| compound | symmetry | method | remark | result |
|---|---|---|---|---|
| Mg2HgZnS4 | P4mm | optB88-vdW | - | density of states within about 0.2 eV of the Fermi level 0.083 states/eV per atom |
| ZrAgSiAs | P4/nmm | DFT-LDA | doubtful: it includes the strain energy of another functional's geometry | energy of formation -0.59 eV per atom |
| HfFeSb3 | Pbcm | DFT (PBE) | - | lattice constant a 11.59 Å; lattice constant b 6.234 Å; lattice constant c 5.818 Å |
| Rb3NaNi2F8 | P-3m1 | PBE+U | - | volume 18.3 Å³ per atom |